Within r²SCAN, an O atom (bonded to 2 Ga and 1 Zn; 2.32 Å from the defect) at interstitial H (charge -1; as a hydroxyl; nearest metals Ga at 2.4 Å, Ga at 2.5 Å, Zn at 2.8 Å, Ga at 2.9 Å and Ga at 3.0 Å) in amorphous Ga-Zn mixed oxide with a molar Ga-to-Zn ratio of 5:1 (remark: such values missed their lab check; a learned potential made the glass; metals trap two of the electrons; includes a lasting rearrangement of the glass) is found to have a nuclear quadrupole coupling constant C_Q of ¹⁷O of 4.55 MHz and an EFG asymmetry parameter η of 0.10.
An O atom (bonded to 1 In and 2 Ga; 2.55 Å from the defect) at an O vacancy holding one H (charge -1; as H on metal; the missing O was bonded to 3 Ga; nearest metals Ga at 1.7 Å, Ga at 1.7 Å, Ga at 1.7 Å, Ga at 3.5 Å and Ga at 3.7 Å) in amorphous In-Ga-Zn oxide (In:Ga:Zn = 1:4:1) was studied in LAK on r²SCAN geometries (remark: such values missed their lab check; a learned potential made the glass; metals trap two of the electrons, and in HSE06 such forms are almost never as stable as charge +1), where its nuclear quadrupole coupling constant C_Q of ¹⁷O equals 6.00 MHz.